First-principles data

Crystal; Space group; Functional; Heat of formation [eV atom⁻¹]; experiment
KTe; P-62m; DFT-PBE; -0.8; -
Li4Co5O10; R-3m; DFT-r2SCAN; -1.6; -
CsCu3CdF12; No. 198; DFT-r2SCAN; -2.0; -
ZnTa2S4; No. 58; DFT-r2SCAN; -1.1; -
UIr3B2; No. 191; DFT-PBE; -0.5; -
TlV2Cl5; No. 11; r²SCAN+rVV10; -1.6; -
10H-SiC; No. 156; DFT-PBE; -0.1; SiC (3C, F-43m): formation enthalpy = -62.7 kJ/mol (298 K)
Sr(OH)2·H2O; No. 8; r²SCAN+rVV10; -1.6; Sr(OH)2(H2O) (Pmc21): formation enthalpy = -302.3 kcal/mol, or -1.639 eV/atom (298 K)
Lu3RhO6; No. 14; r²SCAN+rVV10; -3.1; -
TlReCl6; No. 131; r²SCAN+rVV10; -1.0; -
beta-NaGaO2; -; DFT-r2SCAN; -2.1; -
Pd6Cu2B; No. 164; DFT-r2SCAN; -0.1; -
U3N4S; R-3m; DFT-r2SCAN; -1.8; -
BaBiAlS4; P21/c; r²SCAN+rVV10; -1.4; -
NaLi5F6; No. 164; DFT-HSE06; -3.0; -
Rb2CrVCl6; I4/mmm; r²SCAN+rVV10; -1.9; -
RbTlS; No. 129; r²SCAN+rVV10; -0.8; -
GdTaN2; No. 194; DFT-PBE; -1.4; -
K4MgCr2F11; No. 15; DFT-HSE06; -3.1; -
MnPdAu; No. 107; DFT-r2SCAN; -0.4; -
Th(SO4)2; No. 119; DFT-r2SCAN; -2.2; Th(SO4)2 (phase not stated): formation enthalpy = -2518 kJ/mol (298 K)
LuB3C3; R-3c; DFT-r2SCAN; -0.3; -
EuTa2O6; No. 162; DFT-PBE; -3.0; -
Cs2Si2S5; No. 11; HSEsol; -1.1; -
NiZrS2; P2/m; r²SCAN+rVV10; -1.4; -
Y3Pt2; No. 127; DFT-r2SCAN; -1.1; -
Sr2RuCu3As4; C222; DFT-r2SCAN; -0.6; -
AgCl2; No. 58; DFT-r2SCAN; -0.5; -
hexagonal Y(OH)3; -; DFT-r2SCAN; -2.1; formation enthalpy = -1431 kJ/mol (hexagonal)
WBO4; I41/amd; DFT-r2SCAN; -2.3; -
GdRu6P4; No. 187; DFT-r2SCAN; -0.8; -
Na3TaSe4; No. 217; HSEsol; -1.1; -